Calculated properties

PBEsol run on Ta2NbRu2Cu (space group P4mm) finished: wavenumber of the lowest-lying optical phonon at the Brillouin zone centre (negative if imaginary) = 76.93 cm^-1
SevenNet-l3i5 (machine-learned potential) run on Au4Ag (space group C2/m) (remark: doubtful) finished: wavenumber of the lowest-lying optical phonon at the Brillouin zone centre (negative if imaginary) = 59.78 cm^-1
SevenNet-0 (machine-learned potential) run on AgCu4Al3 (space group P3m1) finished: wavenumber of the lowest-lying optical phonon at the Brillouin zone centre (negative if imaginary) = 40.16 cm^-1
MACE-MPA-0 (machine-learned potential) run on LaIrAl3 (space group I4mm) finished: wavenumber of the lowest-lying optical phonon at the Brillouin zone centre (negative if imaginary) = 68.94 cm^-1
MACE-MPA-0+D3(BJ) (machine-learned potential) run on Sn2GeSiO8 (space group Imm2) finished: wavenumber of the lowest-lying optical phonon at the Brillouin zone centre (negative if imaginary) = 126.1 cm^-1
MACE-MPA-0 (machine-learned potential) run on Hf4Se (space group I-42d) finished: wavenumber of the lowest-lying optical phonon at the Brillouin zone centre (negative if imaginary) = 53.08 cm^-1
PBEsol run on Sc2ZrAl6 (space group P6/mmm) finished: wavenumber of the lowest-lying optical phonon at the Brillouin zone centre (negative if imaginary) = 139.5 cm^-1
PET-OMat-S (machine-learned potential) run on Ti2Rh4Ni2B (space group I4/mmm) finished: wavenumber of the lowest-lying optical phonon at the Brillouin zone centre (negative if imaginary) = 71.69 cm^-1
PBEsol run on YIn6 (space group P4/nbm) finished: wavenumber of the lowest-lying optical phonon at the Brillouin zone centre (negative if imaginary) = 24.53 cm^-1
PET-OMat-S (machine-learned potential) run on Mn3Ni2 (space group P4/mmm) finished: wavenumber of the lowest-lying optical phonon at the Brillouin zone centre (negative if imaginary) = 78.06 cm^-1
PET-OMat-S (machine-learned potential) run on RbMgCrBr6 (space group P312) finished: wavenumber of the lowest-lying optical phonon at the Brillouin zone centre (negative if imaginary) = 43.29 cm^-1
PBEsol run on Pd3CuZn (space group Cmcm) finished: wavenumber of the lowest-lying optical phonon at the Brillouin zone centre (negative if imaginary) = 102.8 cm^-1
EAM (force field) run on TiTa2Mo6 (space group P-31m) finished: wavenumber of the lowest-lying optical phonon at the Brillouin zone centre (negative if imaginary) = 87.97 cm^-1
MACE-MPA-0 (machine-learned potential) run on Hf3Zr2Mn (space group Cmmm) finished: wavenumber of the lowest-lying optical phonon at the Brillouin zone centre (negative if imaginary) = 49.04 cm^-1
MACE-MPA-0 (machine-learned potential) run on Ca4FeO5 (space group I4/m) finished: wavenumber of the lowest-lying optical phonon at the Brillouin zone centre (negative if imaginary) = 97.51 cm^-1
PBEsol run on Li2CaAg2P2 (space group R-3m) finished: wavenumber of the lowest-lying optical phonon at the Brillouin zone centre (negative if imaginary) = 72.36 cm^-1
PET-OMAD-S (machine-learned potential) run on TaAsTe (space group Immm) finished: wavenumber of the lowest-lying optical phonon at the Brillouin zone centre (negative if imaginary) = 82.18 cm^-1
PET-MAD-S 1.6 (machine-learned potential) run on CsPo (space group P6_3/mmc) finished: wavenumber of the lowest-lying optical phonon at the Brillouin zone centre (negative if imaginary) = 34.73 cm^-1
PBEsol run on Rh3CuGa4 (space group I4/mmm) finished: wavenumber of the lowest-lying optical phonon at the Brillouin zone centre (negative if imaginary) = 85.63 cm^-1
SevenNet-l3i5 (machine-learned potential) run on PtCuGa4 (space group P4/mmm) finished: wavenumber of the lowest-lying optical phonon at the Brillouin zone centre (negative if imaginary) = 47.40 cm^-1
PBEsol run on VW3N4 (space group Imm2) finished: wavenumber of the lowest-lying optical phonon at the Brillouin zone centre (negative if imaginary) = 131.5 cm^-1
SG4 run on ordered In0.5Al0.5Se (space group I4/mcm) finished: wavenumber of the lowest-lying optical phonon at the Brillouin zone centre (negative if imaginary) = 28.68 cm^-1
SevenNet-0+D3(BJ) (machine-learned potential) run on Ca2PbSnO6 (space group P2_1/c) finished: wavenumber of the lowest-lying optical phonon at the Brillouin zone centre (negative if imaginary) = 64.34 cm^-1
PBEsol run on Hf2CuGa2 (space group P4/mbm) finished: wavenumber of the lowest-lying optical phonon at the Brillouin zone centre (negative if imaginary) = 55.17 cm^-1